Computed values

Crystal	Symmetry	System	Functional	Remark	A_iso(²⁹Si) [MHz]	Anisotropic ²⁹Si hyperfine constant b (A∥ = a + 2b) [MHz]
diamond cubic Si	Fd-3m	Pt on Si's site next to interstitial F, charge 0, spin 1/2, about Cs symmetry, nucleus: Si with 4 Si at 2.33 to 2.36 Å, 3.86 Å from the atom with the most spin, mean of 2 alike	HSE	sensitive to the k-mesh; the isotropic part lacks core polarization	-21.7	-3.12
4H-silicon carbide	P63mc	Ni(i) defect, 4H polytype, charge +2, spin 1, about C3v symmetry, nucleus: Si with 4 C at 1.79 to 1.98 Å and 1 Ni at 2.15 Å, 2.15 Å from the atom with the most spin, mean of 3 alike	DD-PBE0 on HSE06 geometries	the isotropic part lacks core polarization	1.96	0.90
beta-silicon nitride	P63/m	Ta(i) defect, charge +2, spin 3/2, about S6 symmetry, nucleus: Si with 4 N at 1.72 to 1.79 Å, 3.47 Å from the atom with the most spin, mean of 6 alike	DD-PBE0 on HSE06 geometries	the isotropic part lacks core polarization	-8.12	-0.48